According to PET-MAD-S 1.6+D3(BJ) (machine-learned potential), 2H-WSe2 (P63/mmc) (-1.5% biaxial strain in the (0001) plane) has an energy relative to the unstrained cell of 6.676 meV/atom and a mean in-plane stress, positive in tension of -3.488 GPa.
At the GFN1-xTB (tight binding) level, tetragonal InGa$_6$AlN$_8$ (P-42m, No. 111) (+2.4% equibiaxial strain in (001)) shows an energy relative to the unstrained cell of 6.374 meV/atom and a mean in-plane stress, positive in tension of 3.144 GPa.
According to PET-MAD-S 1.6 (machine-learned potential), monoclinic Si$_5$GeN$_8$ (Pm, No. 6) (-1.5% equibiaxial strain in (001)) has an energy relative to the unstrained cell of 6.964 meV/atom and a mean in-plane stress, positive in tension of -6.987 GPa.
At the PET-OMat-S (machine-learned potential) level, rhombohedral thallium arsenic selenide (Tl$_3$AsSe$_3$) (R3m, No. 160) (under +1.5% shear between [1-100] and [11-20]) shows an energy relative to the unstrained cell of 0.089 meV/atom and a shear stress of 0.062 GPa.
At the GGA-PBEsol level, wurtzite GaSb (P63mc) (-1.5% uniaxial strain along [11-20], other dimensions held) shows an energy relative to the unstrained cell of 2.152 meV/atom and a uniaxial stress, positive in tension of -1.532 GPa.
At the r²SCAN level, tetragonal Hf$_2$ZrNbO$_8$ (P-4m2, No. 115) (uniaxial [110] strain of +1.5%, laterally clamped) shows an energy relative to the unstrained cell of 3.433 meV/atom and a uniaxial stress, positive in tension of 7.059 GPa.
According to GGA-PBEsol, tetragonal LaSc$_2$S$_4$I (P4/mmm, No. 123) (uniaxially strained by -3% along [100]) has an energy relative to the unstrained cell of 3.934 meV/atom and a uniaxial stress, positive in tension of -1.302 GPa.
At the PET-MAD-S 1.6 (machine-learned potential) level, KLaTi2O6 (Amm2) (+2% biaxial strain in the (001) plane) shows an energy relative to the unstrained cell of 10.30 meV/atom and a mean in-plane stress, positive in tension of 6.607 GPa.
According to GFN1-xTB (tight binding), a free-standing 2D crystal of MoSSe (biaxial in-plane strain ε = +2%) has an energy relative to the unstrained cell of 7.725 meV/atom and a mean in-plane stress, positive in tension of 1.883 N/m.
According to GGA-PBEsol, monoclinic Ge$_2$STe (Cm, No. 8) (+2% equibiaxial strain in (001)) has an energy relative to the unstrained cell of 3.793 meV/atom and a mean in-plane stress, positive in tension of 1.411 GPa.
At the CHGNet 0.3.0 (machine-learned potential) level, Ta2O5 (Pmmn) (+1.5% biaxial strain in the (010) plane) shows an energy relative to the unstrained cell of 5.233 meV/atom and a mean in-plane stress, positive in tension of 3.635 GPa.
According to GGA-PBE, orthorhombic AgInBi$_2$ (Immm, No. 71) (-1% equibiaxial strain in (001)) (remark: doubtful) has an energy relative to the unstrained cell of 0.908 meV/atom.